Computed values

Q: What does r2SCAN+rVV10 give for Sr5As2OSe in Cmc2_1?
A: The one-dimensional rms displacement of Sr atoms at 0 K is 0.045 Å, the one-dimensional rms displacement of As atoms at 0 K is 0.046 Å, the one-dimensional rms displacement of O atoms at 0 K is 0.065 Å and the one-dimensional rms displacement of Se atoms at 0 K is 0.045 Å.

Task: estimate the r2SCAN result for InV2 in I4/mmm (remark: The state that began with all its spins parallel has lost its moments, and lies 19 meV per spin above this order in r2SCAN, which is far less than parallel spins do in the model. So its spins don't follow the model, and none of these values can be relied on).
Answer: Weiss temperature θW -800 K

Q: What does r2SCAN + SOC give for CuMnSb2 in P-3m1?
A: The magnetocrystalline anisotropy coefficient is 0.32 MJ/m³ and the magnetic anisotropy ΔE is 0.16 meV per magnetic atom.

Task: estimate the r2SCAN+rVV10 result for Ag(001) bonded to Mo2C(101) (ζ-Fe2N structure).
Answer: ideal work of separation 2.39 J/m², W_adh (upper limit 2 × metal surface energy) 2.39 J/m² and Young contact angle θY 32 °

Q: What does r2SCAN with HSE06 band edges give for Fe on Bi's site in monazite-type BiPO4 in P21/c?
A: The emission FWHM at room temperature for hole capture in charge state -1 is 0.66 eV.

Task: estimate the r2SCAN + SOC result for MoCrSe2S2 in P-6m2.
Answer: m_orb(Cr) for M ∥ c 0.003 μB and Cr orbital moment for magnetization along [210] 0.014 μB

Q: What does r2SCAN give for NbCa2O4 in Pbam?
A: The mean Bader atomic volume of calcium is 11.5 Å³, the mean Bader atomic volume of niobium is 10.6 Å³ and the mean Bader atomic volume of oxygen is 13.8 Å³.

Q: What does r2SCAN give for gold-197 Mössbauer spectra of AuCoTh2 in P2_1/m?
A: The nuclear quadrupole splitting of Au is -1.45 mm/s, the principal EFG component Vzz at the Au site is -13.3 ×10²¹ V/m² and the quadrupole asymmetry parameter for gold is 0.42.

Task: estimate the r2SCAN result for stannite SnHgCu2S4.
Answer: principal EFG component Vzz at the Hg site 2.44 ×10²¹ V/m² and quadrupole asymmetry parameter for mercury 0.00

Task: estimate the HSE06 + SOC result for electrons in Be2Sn2AsP3 in C2.
Answer: thermoelectric power (TEP) at room temperature with doping of 1e+18 per cubic centimetre -464 μV/K, thermoelectric power (TEP) at room temperature with doping of 1e+19 per cubic centimetre -269 μV/K, thermoelectric power (TEP) at room temperature with doping of 1e+20 per cubic centimetre -101 μV/K and thermoelectric power (TEP) at room temperature with doping of 1e+21 per cubic centimetre -41 μV/K

Q: What does r2SCAN + SOC give for Al3AuCo2Zr3 in P-62m?
A: The magnetocrystalline anisotropy coefficient is -0.14 MJ/m³ and the magnetic anisotropy ΔE is -0.068 meV per magnetic atom.

Task: estimate the r2SCAN result for Al2Cu2PdIrTi2 in P-4m2.
Answer: principal EFG component Vzz at the Ir site 2.22 ×10²¹ V/m² and quadrupole asymmetry parameter for iridium 0.00

Task: estimate the r2SCAN + SOC result for (NH4)2NaFeF6 in Fm-3m.
Answer: magnetocrystalline anisotropy coefficient -0.030 MJ/m³ and magnetic anisotropy ΔE -0.029 meV per magnetic atom

Q: What does HSE06 + SOC give for half-Heusler SnCoV in F-43m?
A: The relaxation-time-normalized electrical conductivity of the undoped crystal at 600 K is 7.8e-05 ×10¹⁸ per Ω m s and the relaxation-time-normalized electrical conductivity of the undoped crystal at 900 K is 0.0097 ×10¹⁸ per Ω m s.

Task: estimate the r2SCAN + SOC result for MnNi6Pt12 in R-3.
Answer: m_orb(Mn) for M ∥ c 0.036 μB, m_orb(Ni) for M ∥ c 0.019 μB, orbital magnetic moment of manganese with spins along the a axis 0.040 μB and orbital magnetic moment of nickel with spins along the a axis 0.030 μB

Task: estimate the r2SCAN with HSE06 band edges result for C on O's site in Sr2Ge3O8 in C2/m (site 4i at 0.09 0 0.4, in the growth that favours it most).
Answer: formation energy at the VBM for charge state +2 -0.78 eV and formation energy at the VBM for charge state +1 2.00 eV